DFT results

According to PET-OMat-S (machine-learned potential), TiIn2CoO6 (space group R3) (+2.25% biaxial strain in the (0001) plane) has an energy relative to the unstrained cell of 11.54 meV/atom and a mean in-plane stress, positive in tension of 6.710 GPa.